Mn⁴⁺-doped Cs2SiF6 at 7 GPa was studied in VASP and PySCF (embedded CASSCF), where its ²E energy equals 2.641 eV, its ⁴T_2 Stokes shift equals 0.374 eV and its emission energy Eem equals 2.308 eV.
Cs2NaInBr6:Cr³⁺ at 1.5 GPa was studied in VASP and PySCF (embedded CASSCF), where its ²E energy equals 2.358 eV, its ⁴T_2 Stokes shift equals 0.268 eV and its emission energy Eem equals 1.152 eV.
Within VASP and PySCF (embedded CASSCF), Rb2NaScF6:Cr³⁺ at 7 GPa is found to have a ²E energy of 2.442 eV, a ⁴T_2 absorption energy of 1.867 eV, a ⁴T_2 Stokes shift of 0.301 eV and an emission energy Eem of 1.566 eV.
the Cr(III) impurity center in a Cs2NaGaF6 host was studied in embedded-cluster CASCI(3,5) on r²SCAN orbitals, where its ²E energy equals 1.958 eV, its ⁴T_2 Stokes shift equals 0.357 eV and its emission energy Eem equals 1.355 eV.
Within our DFT code and PySCF (periodic CASCI), Rb2LiInF6:Cr³⁺ at 4 GPa is found to have a ²E energy of 1.936 eV, a ⁴T_2 Stokes shift of 0.434 eV and an emission energy Eem of 1.423 eV.
Within VASP and PySCF (embedded CASSCF), Cs2NaInF6 doped with trivalent chromium at an applied pressure of 8 GPa is found to have a ²E energy of 2.441 eV, a ⁴T_2 absorption energy of 1.830 eV, a ⁴T_2 Stokes shift of 0.328 eV and an emission energy Eem of 1.502 eV.
Within our DFT code and PySCF (periodic CASCI), Cs2NaInCl6:Mo³⁺ is found to have a ²E energy of 1.184 eV, a ⁴T_2 absorption energy of 2.550 eV, a ⁴T_2 Stokes shift of 0.617 eV and an emission energy Eem of 1.184 eV.
Cs2KScF6 doped with trivalent chromium at an applied pressure of 1 GPa was studied in embedded-cluster CASCI(3,5) on r²SCAN orbitals, where its ²E energy equals 1.971 eV, its ⁴T_2 Stokes shift equals 0.350 eV and its emission energy Eem equals 1.374 eV.
Cs2LiInF6:Cr³⁺ was studied in VASP and PySCF (embedded CASSCF), where its ²E energy equals 2.442 eV, its ⁴T_2 Stokes shift equals 0.367 eV and its emission energy Eem equals 1.354 eV.
the Cr(III) impurity center in a Rb2NaAlF6 host was studied in our DFT code and PySCF (periodic CASCI), where its ²E energy equals 1.953 eV, its ⁴T_2 absorption energy equals 1.858 eV and its emission energy Eem equals 1.462 eV.
Within embedded-cluster CASCI(3,5) on r²SCAN orbitals, Cs2KInF6 doped with trivalent chromium at an applied pressure of 5.3 GPa is found to have a ²E energy of 1.970 eV, a ⁴T_2 Stokes shift of 0.342 eV and an emission energy Eem of 1.422 eV.
the Cr(III) impurity center in a Rb2NaGaF6 host was studied in our DFT code and PySCF (periodic CASCI), where its ²E energy equals 1.954 eV, its ⁴T_2 Stokes shift equals 0.412 eV and its emission energy Eem equals 1.412 eV.
Rb2KGaF6 doped with trivalent chromium at an applied pressure of 2 GPa was studied in our DFT code and PySCF (periodic CASCI), where its ²E energy equals 1.966 eV, its ⁴T_2 absorption energy equals 1.893 eV and its emission energy Eem equals 1.498 eV.
K2SiF6:Mn⁴⁺ was studied in embedded-cluster CASCI(3,5) on r²SCAN orbitals, where its ²E energy equals 1.811 eV, its ⁴T_2 Stokes shift equals 0.378 eV and its emission energy Eem equals 1.811 eV.
Rb2LiGaF6 doped with trivalent chromium at an applied pressure of 7 GPa was studied in VASP and PySCF (embedded CASSCF), where its ²E energy equals 2.439 eV, its ⁴T_2 absorption energy equals 1.856 eV, its ⁴T_2 Stokes shift equals 0.324 eV and its emission energy Eem equals 1.532 eV.
Within our DFT code and PySCF (cRPA), Cs2LiScBr6 doped with trivalent chromium at an applied pressure of 2.5 GPa is found to have a ²E energy of 1.155 eV, a ⁴T_2 Stokes shift of 0.142 eV and an emission energy Eem of 0.8703 eV.
the Mo(III) impurity center in a K2NaAlCl6 host was studied in our DFT code and PySCF (periodic CASCI), where its ²E energy equals 1.184 eV, its ⁴T_2 Stokes shift equals 0.533 eV and its emission energy Eem equals 1.184 eV.
Within embedded-cluster CASCI(3,5) on r²SCAN orbitals, Cs2LiScF6:Cr³⁺ at 8 GPa is found to have a ²E energy of 1.940 eV, a ⁴T_2 Stokes shift of 0.356 eV and an emission energy Eem of 1.460 eV.
Cs2LiScCl6:Cr³⁺ was studied in VASP and PySCF (embedded CASSCF), where its ²E energy equals 2.369 eV, its ⁴T_2 absorption energy equals 1.462 eV and its emission energy Eem equals 1.135 eV.